{"compound": "TiAlO3", "space_group": "P-1", "method": "r2SCAN+U", "magnetization M [Bohr magnetons per atom]": 0.00}
{"compound": "LaNa3O3", "space_group": "R-3", "method": "r2SCAN+rVV10", "magnetization M [Bohr magnetons per atom]": 0.00}
{"compound": "WZnCaO5", "space_group": "P21/c", "method": "r²SCAN", "magnetization M [Bohr magnetons per atom]": 0.00}
{"compound": "Y3ScS6", "space_group": "Ia-3", "method": "r²SCAN", "magnetization M [Bohr magnetons per atom]": 0.00}
{"compound": "Cr2Ti", "space_group": "I4/mmm", "method": "r²SCAN", "magnetization M [Bohr magnetons per atom]": 0.00}
{"compound": "Y2Cu2O3HSeS", "space_group": "P-3m1", "method": "r2SCAN+D4", "magnetization M [Bohr magnetons per atom]": 0.00}
{"compound": "InSbS4", "space_group": "P2/m", "method": "r2SCAN+rVV10", "magnetization M [Bohr magnetons per atom]": 0.00}
{"compound": "In5Rh3Te2", "space_group": "I-43m", "method": "PBEsol", "magnetization M [Bohr magnetons per atom]": 0.00}
{"compound": "Al12MgBa7KSbO24", "space_group": "R3m", "method": "r2SCANh", "magnetization M [Bohr magnetons per atom]": 0.00}
{"compound": "Nb2ZrS6", "space_group": "P63/mcm", "method": "r2SCAN+rVV10", "remark": "the magnetic order is undecided", "magnetization M [Bohr magnetons per atom]": 0.22}
{"compound": "Co2Nd2NaSi2", "space_group": "I4/mmm", "method": "PBEsol", "remark": "4f moments left out; the magnetic order is undecided", "magnetization M [Bohr magnetons per atom]": 0.00}
{"compound": "Li3Cd4SbTe8", "space_group": "P-4", "method": "r2SCAN+rVV10", "magnetization M [Bohr magnetons per atom]": 0.00}
{"compound": "LuTi2N2", "space_group": "Immm", "method": "PBEsol", "magnetization M [Bohr magnetons per atom]": 0.00}
{"compound": "WTi15Sc4N20", "space_group": "P4/m", "method": "r²SCAN", "magnetization M [Bohr magnetons per atom]": 0.00}
{"compound": "Al2ScN3", "space_group": "P-3m1", "method": "r2SCANh", "magnetization M [Bohr magnetons per atom]": 0.00}
{"compound": "SiS2", "space_group": "P42/nmc", "method": "HSE06+D3", "magnetization M [Bohr magnetons per atom]": 0.00}